DFT results

Formula	Space group	System	Method	Remark	Result
silicon-I	-	Se_Si-F_i pair, charge 0, C1 but nearly Cs symmetry, local vibrational mode: the only one, mainly a stretch of Si-F	HSE06 at r2SCAN's lattice	-	harmonic wavenumber (64-site cell, one k-point) 828 cm-1
free-standing monolayer 1T-PtSe2 with one Pt vacancy and one adsorbed Cr atom	-	-	r2SCAN+rVV10	not checked against measurements; the atom pulls one of the sheet's from its place; the atom falls into the opening, which then holds it; a hop in from further out wasn't calculated; leaving the opening costs more	barrier to pass through the sheet from where it lands (from above) 0.00 eV
ScF3(100) (6-fold coordinated site)	-	reaction Sc(CH3)* + F* + Al(CH3)3(g) → Sc(CH3)2* + AlF(CH3)2(g) at a top Sc atom (originally bonded to 6 F), surface unit cell of 1.62 nm²	HSE06-D3(BJ)//r2SCAN+rVV10	not checked against measurements	reaction energy of the ligand's uptake 0.94 eV
short-circuited TiN(111)/HfO2(100)/TiN(111) heterostructure with Ti-terminated TiN and with HfO2 in the tetragonal P42/nmc phase	-	8 cation planes thick, clamped to the polar phase's lattice, pseudocubic indices, fourfold axis in the plane along the polar phase's long axis, rock-salt TiN strained to fit the film, abrupt single-domain model, at the narrower of its two interfaces	r2SCAN+rVV10	not checked against measurements	distance from the film's outermost cations to the electrode's first plane 2.64 Å; buckling of the electrode's first plane 0.25 Å; Bader charge of the nearer half of the electrode 6.05 e/nm²; mean Bader charge of the film's outermost O -1.41 e; greatest height of the film's O beyond its outermost cations 1.50 Å
tantalum metal (Ta)	Im-3m	free-standing [111] NW (diameter 0.57 nm), 4 atoms in one repeat length	r²SCAN	not checked against measurements; partly reconstructed from the ideal cut; magnetic here, unlike the bulk, perhaps spuriously	excess energy over the bulk crystal (0 K) 2.352 eV/atom; excess energy per nominal surface area (0 K) 2.95 J/m²
gas-phase reaction GaMe2 → GaMe + Me	-	-	CCSD(T)//PBE0-D3(BJ)	not checked against measurements	bond dissociation enthalpy at 298 K 128.8 kJ/mol
Nb5Ni4P4	I4/m	cell and coordinates from the r²SCAN meta-GGA	PBEsol	-	product ρλ of resistivity and mean free path (constant mean free path, along a) 24.5 ×10⁻¹⁶ Ω m²; product ρλ of resistivity and mean free path (constant mean free path, along c) 20.4 ×10⁻¹⁶ Ω m²; product ρλ of resistivity and mean free path (constant mean free path, from the conductivity's mean over directions) 23.0 ×10⁻¹⁶ Ω m²
anatase TiO2:Be,Ta (1 Be and 2 Ta at Ti sites, 16-formula-unit cell)	-	stress-free, lowest-energy arrangement identified	HSE06 on r2SCAN+rVV10 geometries	the same calculation in r2SCAN+rVV10 missed its lab check; the rutile cell is partly reconstructed; the rutile cell can't hold a distortion that may lower it; these methods wrongly put other TiO2 phases below rutile	energy relative to the rutile phase -43.3 meV per formula unit
isolated system of one neutral phosphorus atom and one neutral tellurium atom	-	lowest state found, E(AB) − E(A) − E(B)	scalar-relativistic LDA	not checked against measurements	interaction energy (0.25 Å apart) 8226.8 eV; interaction energy (0.3 Å apart) 5488.9 eV; interaction energy (0.35 Å apart) 3775.4 eV; interaction energy (0.4 Å apart) 2652.8 eV; interaction energy (0.45 Å apart) 1919.0 eV; interaction energy (0.5 Å apart) 1429.6 eV
one Sn atom filling a monovacancy 1.4 Å beneath the Mo(100) surface	-	-	RPBE on rescaled rev-vdW-DF2 geometries	the same calculation in rev-vdW-DF2 missed its lab check on pure metals	substitution energy (Sn taken from solid α-Sn, Mo returned to solid Mo) 0.60 eV; segregation energy (from the like site 4.6 Å deep, negative if this site is favored) -0.55 eV
an extra Mg atom in amorphous SiBCN with 8% H	-	charge 0, mean over cells' lowest sites	r²SCAN	this method missed its lab check; the glass is a bond-switching model; the guest binds to a flaw of the glass in some cells	distance from Mg to its nearest atom 2.05 Å
glassy Ga2O3	-	Ga atom (with a share of the trapped electrons; neighbours O at 1.87, 1.89 and 1.96 Å; nearest metal Ga at 2.38 Å; 2.82 Å from the defect) at interstitial H (charge -1; as a hydroxyl; nearest metals Ga at 2.4 Å, Ga at 2.4 Å, Ga at 2.8 Å, Ga at 3.0 Å and Ga at 3.3 Å)	r²SCAN	such values missed their lab check; a learned potential made the glass; metals trap two of the electrons, and in HSE06 such forms are almost never as stable as charge +1; includes a lasting rearrangement of the glass; the sign means little, as η is near 1	quadrupole coupling C_Q of ⁷¹Ga 28.3 MHz; field-gradient asymmetry η 0.97
gas-phase reaction Zr(NMe2)3(OH) → Zr(NMe2)2(OH) + NMe2	-	-	a collision-limit estimate on r2SCAN-D4//PBE0-D3(BJ)	not checked against measurements	log10 of an upper bound on the high-pressure rate constant in s⁻¹ (200 °C) -18.5; log10 of an upper bound on the high-pressure rate constant in s⁻¹ (300 °C) -12.0; log10 of an upper bound on the high-pressure rate constant in s⁻¹ (400 °C) -7.4
bare cubic TaN(100)	-	recoil ejection of N from the surface, single recoil event of 7.99 eV, outermost N knocked outward at 0° to the surface normal, 5 N-Ta bonds to the substrate, 0.77 nm² supercell at 0 K	r2SCAN molecular dynamics	-	rise of the N (at 5.21 fs) 0.54 Å; rise of the N (at 10.87 fs) 1.07 Å; rise of the N (at 16.46 fs) 1.51 Å; rise of the N (at 25.55 fs) 2.03 Å; rise of the N (at 38.98 fs) 2.55 Å; rise of the N (at 55.73 fs) 3.05 Å
an isolated pair of neutral O and Ba atoms	-	lowest electronic state found, the interaction energy over the bare nuclei's repulsion	scalar-relativistic r2SCAN	not checked against measurements	screening function (1.1 Å apart) 0.00615; screening function (1.2 Å apart) 0.00345; screening function (1.3 Å apart) 0.00164; screening function (1.4 Å apart) 0.000409; screening function (1.5 Å apart) -0.000429; screening function (1.6 Å apart) -0.00101
a free-standing (110) film of 3 cation layers cut from polar orthorhombic (Pca21) Hf0.5Zr0.5O2	-	polar axis c, Hf and Zr in alternate planes, bare	HSE06 on r2SCAN+rVV10 geometries	not checked against measurements	energy of the crystal that it was cut from relative to the bulk monoclinic (P21/c) phase 67.1 meV per cation
Ag at the Σ5 symmetric tilt grain boundary on the (310) plane with [001] tilt axis in fcc Rh	-	area per solute atom of 0.91 nm²	RPBE	only its sign in r2SCAN was checked against measurements	Rice-Wang change in the work of separation per solute atom (negative if embrittling) (solute left where the cleavage finds it) -0.47 eV
fluorine-terminated (0001) surface of α-quartz SiO2 (9.7 F atoms per nm²)	-	etch step (*O)2SiF2 + HF(g) → (*O)SiF3 + *OH (HF breaking the Si-O back bond), 1.44 nm² supercell	r2SCAN+rVV10	charges from the smooth valence density	total Bader charge of the atoms that came from the gas (at the transition state) -0.09 e; total Bader charge of the atoms that came from the gas (with the products adsorbed) -0.14 e
the gas-phase reaction Sb(vinyl)3 → SbH(vinyl)2 + C2H2	-	-	ωB97M(2)//PBE0-D3(BJ)	not checked against measurements	activation enthalpy at 298 K (one step) 310.7 kJ/mol
cleavage of the bond between Al and one N(CH3)2 ligand in Al(N(CH3)2)2(Me-amd)* yielding Al(N(CH3)2)(Me-amd)* and N(CH3)2* on the Al/Ir termination of IrAl(110)	-	Me-amd: N,N'-dimethylacetamidinate	rev-vdW-DF2	this method puts whole depositions too far uphill	reaction energy (each species adsorbed separately) -0.27 eV
the gas-phase ion-pair formation e⁻ + GaMe2(NSi2H6) → GaMe2⁺ + NSi2H6⁻ + e⁻	-	-	CCSD(T)//ωB97X-D3(BJ)	not checked against measurements	thermochemical threshold energy at 0 K 7.38 eV
an isolated pair of neutral He and Li atoms	-	lowest electronic state found, positive if the Li end is positive	scalar-relativistic r2SCAN	-	dipole moment (0.6 Å apart) -1.71 D; dipole moment (0.7 Å apart) -2.13 D; dipole moment (0.8 Å apart) -2.48 D; dipole moment (0.9 Å apart) -2.77 D; dipole moment (1 Å apart) -3.00 D; dipole moment (1.1 Å apart) -3.17 D
gaseous AgCl(CNMe)	-	name: chloro(methyl isocyanide)silver	r2SCAN-D4//ωB97X-D3(BJ)	not checked against measurements	vertical ionization energy 9.07 eV; adiabatic ionization energy 9.09 eV; adiabatic electron affinity 0.79 eV; anion vertical detachment energy 1.84 eV
gas-phase dissociation BMe2(OSiMe3) → BMe(OSiMe3) + CH3	-	-	PBE0-D3(BJ)//ωB97X-D3(BJ)	not checked against measurements	bond dissociation energy at 0 K 4.19 eV
centrosymmetric orthorhombic (Pbcn) HfO2 with Al dopants on 6.25% of the metal sites and dopant-compensating vacancies on 1.56% of the O sites	-	on a (001) polar-phase template at 0% epitaxial strain, in its own energetically favored orientation, one Hf30Al2O63 quasirandom configuration	r2SCAN+rVV10	not checked against measurements	shortest edge of the pseudocubic cell 4.998 Å; middle edge of the pseudocubic cell 5.223 Å; longest edge of the pseudocubic cell 5.543 Å
otherwise H-terminated Ge(110)	-	reaction SiH2Cl* + H* → SiH2* + HCl(g) (elimination from an adsorbed fragment; the group's Cl leaves with the other site's H) at two bonded surface atoms (Ge-SiH2Cl and Ge-H), surface cell area 1.36 nm²	rev-vdW-DF2//r2SCAN+rVV10	not checked against measurements	reaction energy (to the separated products, at the best site found) 2.28 eV
gas-phase reaction [GaH2(OiPr)]2 → 2 GaH2(OiPr)	-	-	CCSD(T)//PBE0-D3(BJ)	not checked against measurements	dissociation enthalpy at 298 K 199.2 kJ/mol
disordered RuO2 layer on Ru(0001), with 3.8 OH per nm² (a model of ruthenium's native oxide)	-	reaction MoF6 → MoF5* + F*, 1.57 nm² cell	r2SCAN+rVV10	not checked against measurements; a structure isn't fully relaxed; one patch of a glass that a learned potential made	reaction energy (from the separated reactants to the adsorbed products) -0.88 eV
one Ag atom filling a monovacancy 2.1 Å beneath the Cu(111) surface	-	-	rev-vdW-DF2	this method missed its lab check on pure metals	substitution energy (Ag taken from solid Ag, Cu returned to solid Cu) 0.45 eV; segregation energy (from the like site 4.1 Å deep, negative if this site is favored) 0.00 eV
hydroxylated monoclinic HfO2(-111) with terminal and bridging OH coverages of 2.3 and 2.3 per nm², in which 3.1 OH per nm² have been replaced by Cl	-	reaction OH(surface) + HCl(g) → Cl(surface) + H2O(g), surface unit cell of 1.31 nm²	HSE06//r2SCAN+rVV10	not checked against measurements	mean reaction energy (from zero up to this coverage) -0.38 eV; mean reaction energy (from 1.5 per nm² up to this coverage) -0.28 eV
a-Si3N4 with 4.3 NH2/nm² and 4.3 NH/nm²	-	inhibitor layer of trimethoxy(phenyl)silane (bound by SiPh(OMe)3 + H* → SiC8H11O2* + CH4O), 1.16 nm² surface unit cell	rev-vdW-DF2//r2SCAN+rVV10	r2SCAN+rVV10 missed its lab check on layers' densities and losses; one patch of a glass that a learned potential made; the slab has a lower form; this layer may not form	reaction energy per added molecule (from 0 to 0.9 per nm²) -0.42 eV; reaction energy per added molecule (from 0.9 to 1.7 per nm²) -0.29 eV; reaction energy per added molecule (from 1.7 to 2.6 per nm²) 0.70 eV
wurtzite gallium(III) nitride	-	As_Ga, charge state +2, free-carrier scattering neglected, defect concentration 1 × 10²⁰ cm⁻³, directionally averaged	HSE06 (partly with r2SCAN force constants) + T-matrix and Boltzmann transport	the same calculation in r2SCAN missed its lab check on dopants that give free carriers	lattice thermal conductivity at 300 K (with only the defect's mass change) 236 W/(m K)